Simulation summary

| compound | space group | case | method | formation energy per atom [eV atom⁻¹] | observed |
|---|---|---|---|---|---|
| BaAcSbO4 | I4mm | - | r2SCAN meta-GGA | -2.6 | - |
| TlLuO2 | R-3m, rhombohedral | - | r2SCAN+rVV10 | -2.6 | - |
| Cs2CeHgI6 | Fm-3m, cubic | - | r2SCAN+U | -1.4 | - |
| RbKMnF6 | F-43m, cubic | - | r2SCAN+U | -2.9 | - |
| LiRaF3 | P4/nmm, tetragonal | - | r2SCAN0 | -3.7 | - |
| NaCu3O4 | Pm-3n, cubic | - | DFT (PBE) | -0.8 | - |
| Ba3MgMn2O6 | C2, monoclinic | - | r2SCAN meta-GGA | -2.5 | - |
| Os9Cu | P-6m2, hexagonal | - | DFT (PBE) | 0.1 | - |
| TlCo2SbO6 | Cmcm, orthorhombic | - | r2SCAN meta-GGA | -1.3 | - |
| Li3Cr2O5 | P-1, triclinic | - | r2SCAN+U | -2.3 | - |
| HgTlSi5As3 | P3m1, trigonal | - | r2SCAN+rVV10 | 0.0 | - |
| Gd6OsBi2 | P-62m, hexagonal | - | r2SCAN+rVV10 | -0.6 | - |
| FePd2Pt | P4/mmm, tetragonal | - | r2SCAN meta-GGA | -0.2 | - |
| TaNb2MoS8 | Cm | - | r2SCAN+rVV10 | -1.2 | - |
| MnCoRhIr | P4/mmm | - | r2SCAN meta-GGA | -0.2 | - |
| NaRuO2 | P-1, triclinic | no spin | r2SCAN meta-GGA | -1.3 | - |
| ZrICl | P21/m, monoclinic | - | r2SCAN+rVV10 | -1.5 | - |
| PbSe | I4/m | - | DFT (PBE) | -0.5 | PbSe (NaCl type, Fm-3m): formation enthalpy -23.8 kcal/mol (298 K) |
| Mg3O(OH)4 | P-3m1 | - | vdW-DF-cx | -1.9 | - |
| Mg2Ru5Sn3 | P63/mmc, hexagonal | - | r2SCAN meta-GGA | 0.0 | - |
| Hf5Al3B | P63/mcm | - | r2SCAN meta-GGA | -0.5 | - |
| Li4NH (lithium nitride hydride) | I41/a, tetragonal | - | DFT (PBE) | -0.4 | - |
| La2GdO4Cl | P4/mmm, tetragonal | - | r2SCAN+rVV10 | -3.6 | - |
| alpha-B | R-3m | - | r2SCAN meta-GGA | 0.0 | B (amorphous): formation enthalpy 0.9 kcal/mol (298 K, relative to crystalline beta boron) |